DFT results

When Mg2ZnS2Se (Cmc21, No. 36) is calculated with DFT (LDA), the theoretical electronic band gap is 2.7 eV.

When Na4In3RhSe8 (R-3m, No. 166) is calculated with hybrid DFT (HSE06), the theoretical electronic band gap is 1.5 eV.

We ran vdW-DF2 on IrPd2Sn4 (R-3m, No. 166) and found that its theoretical electronic band gap is 0.0 eV.

When a (110) film of HfTiNbSn (about 12 Å thick, with Pb for the outermost Sn) is calculated with rev-vdW-DF2, the theoretical electronic band gap is 0.0 eV.

When a sheet of Sn3GeSSe7 (Cm, No. 8) (N = 2 layers) is calculated with HISS, the theoretical electronic band gap is 1.3 eV.

When RbAuSe(100) surface (Cmcm, No. 63) (6.8 Å thick layer) is calculated with DFT (r2SCAN), the theoretical electronic band gap is 2.2 eV.

When RbTlI2(10-10) surface (R-3m, No. 166) (8.7 Å thick layer) is calculated with N12-SX, the theoretical electronic band gap is 3.2 eV.

We ran AM05 on Ti2RhC(11-20) surface (R-3m, No. 166) (7.4 Å thick layer) and found that its theoretical electronic band gap is 0.0 eV.